Al occupying Si sites at the coincidence-lattice interface of tetragonal WSi₂(110) against Ta-terminated TaN(0001) (WC structure) (solute at the most compressed of the Si sites, 0.71 nm² of interface per solute, matching 4:9 surface unit cells, rotated 0.2°, TaN at 3.1% and 2.3% strain) was studied in r2SCAN meta-GGA (remark: not checked against measurements; an idealized interface, with no sites tried inside the TaN), where its segregation energy from substitutional solution in the WSi₂ bulk (negative when the solute is bound) equals 0.12 eV.